First-principles data

Crystal, Symmetry, System, Method, V/N [Å³ per atom]
PSi2Te3Y6, "C2/m, #12", (001) plane strained biaxially by +3%, r2SCAN, 28